Ag3Hg2In3Te8 (space group P-4) by Boltzmann equation in r2SCAN+rVV10 → κph anisotropy ratio (max/min, 300 K, r2SCAN-BTE) 1.24, lowest directional κL at room temperature (r2SCAN, phonon BTE) 0.60 W/m-K, average frequency-normalised phonon linewidth at room temperature (Boltzmann transport, r2SCAN) 5.53 %, directionally averaged lattice thermal conductivity κL at room temperature from the r2SCAN phonon BTE 0.69 W/m-K
CaFeO4 (space group P2/c) by Boltzmann equation in r2SCAN (remark: without scattering by spins) → κph anisotropy ratio (max/min, 300 K, r2SCAN-BTE) 2.63, lowest directional κL at room temperature (r2SCAN, phonon BTE) 2.06 W/m-K, directionally averaged lattice thermal conductivity κL at room temperature from the r2SCAN phonon BTE 3.56 W/m-K, isotropically averaged lattice contribution to the thermal conductivity for a crystallite size of 50 nm at room temperature (DFT, r2SCAN) 2.6 W/m-K
Cu3Ga3SiTe8 (space group P-4) by Boltzmann equation in r2SCAN → κph anisotropy ratio (max/min, 300 K, r2SCAN-BTE) 1.07, lowest directional κL at room temperature (r2SCAN, phonon BTE) 6.61 W/m-K, mode-averaged phonon linewidth normalized by frequency at room temperature with the r2SCAN meta-GGA 1.1 %, directionally averaged lattice thermal conductivity κL at room temperature from the r2SCAN phonon BTE 6.76 W/m-K
Gd3InO6 (space group R-3) by Boltzmann equation in r2SCAN (remark: without scattering by spins) → κph anisotropy ratio (max/min, 300 K, r2SCAN-BTE) 1.15, lowest directional κL at room temperature (r2SCAN, phonon BTE) 9.68 W/m-K, r²SCAN-calculated mean κph at room temperature 10.64 W/m-K
CdInSbS (space group R3m) by Boltzmann equation in r2SCAN+rVV10 (remark: without scattering by electrons) → κph anisotropy ratio (max/min, 300 K, r2SCAN-BTE) 1.12, lowest directional κL at room temperature (r2SCAN, phonon BTE) 6.39 W/m-K, directionally averaged lattice thermal conductivity κL at room temperature from the r2SCAN phonon BTE 6.89 W/m-K, direction-averaged lattice thermal conductivity κL for 20 nm grains at room temperature from dispersion-corrected r2SCAN 1.69 W/m-K
In2BiP (space group I-42d) by Boltzmann equation in r2SCAN+rVV10 (remark: without scattering by electrons) → κph anisotropy ratio (max/min, 300 K, r2SCAN-BTE) 1.16, lowest directional κL at room temperature (r2SCAN, phonon BTE) 4.82 W/m-K, directionally averaged lattice thermal conductivity κL at room temperature from the r2SCAN phonon BTE 5.33 W/m-K
Ga7AlO12 (space group P-1) by Boltzmann equation in r2SCAN → κph anisotropy ratio (max/min, 300 K, r2SCAN-BTE) 1.52, lowest directional κL at room temperature (r2SCAN, phonon BTE) 10.58 W/m-K, average frequency-normalised phonon linewidth at room temperature (Boltzmann transport, r2SCAN) 1.30 %, directionally averaged lattice thermal conductivity κL at room temperature from the r2SCAN phonon BTE 13.21 W/m-K, isotropically averaged lattice contribution to the thermal conductivity for a crystallite size of 20 nm at room temperature (DFT, r2SCAN) 3.9 W/m-K
SiTeS (space group P21/c) by Boltzmann equation in r2SCAN+rVV10 → κph anisotropy ratio (max/min, 300 K, r2SCAN-BTE) 4.06, lowest directional κL at room temperature (r2SCAN, phonon BTE) 0.79 W/m-K, mode-averaged phonon linewidth normalized by frequency at room temperature in r2SCAN with van der Waals corrections 1.3 %, directionally averaged lattice thermal conductivity κL at room temperature from the r2SCAN phonon BTE 1.91 W/m-K
In4Sb3As (space group I-42m) by Boltzmann equation in r2SCAN+rVV10 (remark: without scattering by electrons) → κph anisotropy ratio (max/min, 300 K, r2SCAN-BTE) 1.10, lowest directional κL at room temperature (r2SCAN, phonon BTE) 10.44 W/m-K, average lattice thermal conductivity at room temperature (r2SCAN+rVV10) 11.1 W/m-K
Mg3SeS2 (space group Cc) by Boltzmann equation in r2SCAN → κph anisotropy ratio (max/min, 300 K, r2SCAN-BTE) 1.22, lowest directional κL at room temperature (r2SCAN, phonon BTE) 12.11 W/m-K, average frequency-normalised phonon linewidth at room temperature (Boltzmann transport, r2SCAN) 0.68 %, directionally averaged lattice thermal conductivity κL at room temperature from the r2SCAN phonon BTE 13.43 W/m-K
Hg2CdSe3 (space group Cc) by Boltzmann equation in r2SCAN (remark: without scattering by electrons) → κph anisotropy ratio (max/min, 300 K, r2SCAN-BTE) 1.15, lowest directional κL at room temperature (r2SCAN, phonon BTE) 0.44 W/m-K, directionally averaged lattice thermal conductivity κL at room temperature from the r2SCAN phonon BTE 0.48 W/m-K, isotropically averaged lattice contribution to the thermal conductivity for a crystallite size of 20 nm at room temperature (DFT, r2SCAN) 0.31 W/m-K
In2GeSe (space group I-42d) by Boltzmann equation in r2SCAN+rVV10 → κph anisotropy ratio (max/min, 300 K, r2SCAN-BTE) 1.06, lowest directional κL at room temperature (r2SCAN, phonon BTE) 6.15 W/m-K, mode-averaged phonon linewidth normalized by frequency at room temperature in r2SCAN with van der Waals corrections 1.6 %, directionally averaged lattice thermal conductivity κL at room temperature from the r2SCAN phonon BTE 6.38 W/m-K
SrZnOSe (space group P6_3mc) by Boltzmann equation in r2SCAN → κph anisotropy ratio (max/min, 300 K, r2SCAN-BTE) 1.77, lowest directional κL at room temperature (r2SCAN, phonon BTE) 3.22 W/m-K, mode-averaged phonon linewidth normalized by frequency at room temperature with the r2SCAN meta-GGA 1.4 %, directionally averaged lattice thermal conductivity κL at room temperature from the r2SCAN phonon BTE 4.86 W/m-K
BeSiAsP (space group Cc) by Boltzmann equation in r2SCAN → κph anisotropy ratio (max/min, 300 K, r2SCAN-BTE) 1.09, lowest directional κL at room temperature (r2SCAN, phonon BTE) 73.33 W/m-K, mode-averaged phonon linewidth normalized by frequency at room temperature with the r2SCAN meta-GGA 0.3 %, directionally averaged lattice thermal conductivity κL at room temperature from the r2SCAN phonon BTE 76.13 W/m-K
Er2CTe (space group P6_3/mmc) by Boltzmann equation in r2SCAN+rVV10 (remark: without scattering by electrons; metallic, and in good metals electrons carry most of the heat; the lattice part leaves out scattering by electrons, so may be too high) → κph anisotropy ratio (max/min, 300 K, r2SCAN-BTE) 1.06, lowest directional κL at room temperature (r2SCAN, phonon BTE) 7.79 W/m-K, average lattice thermal conductivity at room temperature (r2SCAN+rVV10) 8.1 W/m-K
Mg3Ga2S6 (space group R3) by Boltzmann equation in r2SCAN → κph anisotropy ratio (max/min, 300 K, r2SCAN-BTE) 1.01, lowest directional κL at room temperature (r2SCAN, phonon BTE) 6.15 W/m-K, mode-averaged phonon linewidth normalized by frequency at room temperature with the r2SCAN meta-GGA 1.4 %, directionally averaged lattice thermal conductivity κL at room temperature from the r2SCAN phonon BTE 6.20 W/m-K
AgGa2AsSe2 (space group I-4m2) by Boltzmann equation in r2SCAN+rVV10 → κph anisotropy ratio (max/min, 300 K, r2SCAN-BTE) 3.07, lowest directional κL at room temperature (r2SCAN, phonon BTE) 0.71 W/m-K, mode-averaged phonon linewidth normalized by frequency at room temperature in r2SCAN with van der Waals corrections 3.9 %, directionally averaged lattice thermal conductivity κL at room temperature from the r2SCAN phonon BTE 1.70 W/m-K
SrAlGeF (space group P4/nmm) by Boltzmann equation in r2SCAN (remark: without scattering by electrons; metallic, and in good metals electrons carry most of the heat; the lattice part leaves out scattering by electrons, so may be too high) → κph anisotropy ratio (max/min, 300 K, r2SCAN-BTE) 2.39, lowest directional κL at room temperature (r2SCAN, phonon BTE) 3.39 W/m-K, r²SCAN-calculated mean κph at room temperature 6.5 W/m-K
AlSb (aluminium antimonide) by Boltzmann equation in r2SCAN → κph anisotropy ratio (max/min, 300 K, r2SCAN-BTE) 1.00, lowest directional κL at room temperature (r2SCAN, phonon BTE) 61.50 W/m-K, mode-averaged phonon linewidth normalized by frequency at room temperature with the r2SCAN meta-GGA 0.2 %, directionally averaged lattice thermal conductivity κL at room temperature from the r2SCAN phonon BTE 61.50 W/m-K [experiment: thermal conductivity = 0.57 W/(cm K) (300 K, lattice part)]
Sr3Se2S (space group Cc) by Boltzmann equation in r2SCAN+rVV10 → κph anisotropy ratio (max/min, 300 K, r2SCAN-BTE) 1.13, lowest directional κL at room temperature (r2SCAN, phonon BTE) 2.24 W/m-K, average frequency-normalised phonon linewidth at room temperature (Boltzmann transport, r2SCAN) 2.02 %, average lattice thermal conductivity at room temperature (r2SCAN+rVV10) 2.42 W/m-K
Ga4Bi3As (space group I-42m) by Boltzmann equation in r2SCAN+rVV10 (remark: without scattering by electrons; metallic, and in good metals electrons carry most of the heat; the lattice part leaves out scattering by electrons, so may be too high) → κph anisotropy ratio (max/min, 300 K, r2SCAN-BTE) 1.27, lowest directional κL at room temperature (r2SCAN, phonon BTE) 8.74 W/m-K, average lattice thermal conductivity at room temperature (r2SCAN+rVV10) 10.3 W/m-K
MgTe (space group F-43m) by Boltzmann equation in r2SCAN+rVV10 → κph anisotropy ratio (max/min, 300 K, r2SCAN-BTE) 1.00, lowest directional κL at room temperature (r2SCAN, phonon BTE) 15.24 W/m-K, mode-averaged phonon linewidth normalized by frequency at room temperature in r2SCAN with van der Waals corrections 0.8 %, directionally averaged lattice thermal conductivity κL at room temperature from the r2SCAN phonon BTE 15.24 W/m-K
Zn3Se2S (space group Cc) by Boltzmann equation in r2SCAN+rVV10 → κph anisotropy ratio (max/min, 300 K, r2SCAN-BTE) 1.13, lowest directional κL at room temperature (r2SCAN, phonon BTE) 14.17 W/m-K, average frequency-normalised phonon linewidth at room temperature (Boltzmann transport, r2SCAN) 1.23 %, directionally averaged lattice thermal conductivity κL at room temperature from the r2SCAN phonon BTE 15.10 W/m-K, direction-averaged lattice thermal conductivity κL for 20 nm grains at room temperature from dispersion-corrected r2SCAN 2.87 W/m-K
Pb3GeO8 (space group Immm) by Boltzmann equation in r2SCAN (remark: without scattering by electrons) → κph anisotropy ratio (max/min, 300 K, r2SCAN-BTE) 1.32, lowest directional κL at room temperature (r2SCAN, phonon BTE) 5.34 W/m-K, r²SCAN-calculated mean κph at room temperature 6.15 W/m-K
Sn5Se7 (space group C2/m) by Boltzmann equation in r2SCAN+rVV10 (remark: without scattering by electrons) → κph anisotropy ratio (max/min, 300 K, r2SCAN-BTE) 3.56, lowest directional κL at room temperature (r2SCAN, phonon BTE) 0.49 W/m-K, directionally averaged lattice thermal conductivity κL at room temperature from the r2SCAN phonon BTE 0.97 W/m-K, direction-averaged lattice thermal conductivity κL for 20 nm grains at room temperature from dispersion-corrected r2SCAN 0.678 W/m-K
Ga7BN8 (space group Cm) by Boltzmann equation in r2SCAN → κph anisotropy ratio (max/min, 300 K, r2SCAN-BTE) 1.16, lowest directional κL at room temperature (r2SCAN, phonon BTE) 45.69 W/m-K, mode-averaged phonon linewidth normalized by frequency at room temperature with the r2SCAN meta-GGA 0.5 %, r²SCAN-calculated mean κph at room temperature 49.02 W/m-K
Mg6Se5S (space group C2/m) by Boltzmann equation in r2SCAN → κph anisotropy ratio (max/min, 300 K, r2SCAN-BTE) 1.31, lowest directional κL at room temperature (r2SCAN, phonon BTE) 4.15 W/m-K, average frequency-normalised phonon linewidth at room temperature (Boltzmann transport, r2SCAN) 3.20 %, directionally averaged lattice thermal conductivity κL at room temperature from the r2SCAN phonon BTE 4.78 W/m-K
Y2CrSbO7 (space group Imma) by Boltzmann equation in r2SCAN (remark: without scattering by spins) → κph anisotropy ratio (max/min, 300 K, r2SCAN-BTE) 1.21, lowest directional κL at room temperature (r2SCAN, phonon BTE) 3.46 W/m-K, directionally averaged lattice thermal conductivity κL at room temperature from the r2SCAN phonon BTE 3.94 W/m-K
LiSr2AlGe2 (space group Ibam) by Boltzmann equation in r2SCAN+rVV10 (remark: without scattering by electrons; metallic, and in good metals electrons carry most of the heat; the lattice part leaves out scattering by electrons, so may be too high) → κph anisotropy ratio (max/min, 300 K, r2SCAN-BTE) 1.54, lowest directional κL at room temperature (r2SCAN, phonon BTE) 3.08 W/m-K, average lattice thermal conductivity at room temperature (r2SCAN+rVV10) 4.09 W/m-K
ErInO3 (space group P6_3cm) by Boltzmann equation in r2SCAN → κph anisotropy ratio (max/min, 300 K, r2SCAN-BTE) 1.22, lowest directional κL at room temperature (r2SCAN, phonon BTE) 10.36 W/m-K, mode-averaged phonon linewidth normalized by frequency at room temperature with the r2SCAN meta-GGA 1.9 %, directionally averaged lattice thermal conductivity κL at room temperature from the r2SCAN phonon BTE 11.11 W/m-K
MgCd2Te3 (space group Cc) by Boltzmann equation in r2SCAN+rVV10 → κph anisotropy ratio (max/min, 300 K, r2SCAN-BTE) 1.13, lowest directional κL at room temperature (r2SCAN, phonon BTE) 3.28 W/m-K, average frequency-normalised phonon linewidth at room temperature (Boltzmann transport, r2SCAN) 1.76 %, average lattice thermal conductivity at room temperature (r2SCAN+rVV10) 3.48 W/m-K
stannite Cu2CdSiTe4 (space group I-42m) by Boltzmann equation in r2SCAN+rVV10 → κph anisotropy ratio (max/min, 300 K, r2SCAN-BTE) 1.28, lowest directional κL at room temperature (r2SCAN, phonon BTE) 4.25 W/m-K, mode-averaged phonon linewidth normalized by frequency at room temperature in r2SCAN with van der Waals corrections 1.6 %, directionally averaged lattice thermal conductivity κL at room temperature from the r2SCAN phonon BTE 5.04 W/m-K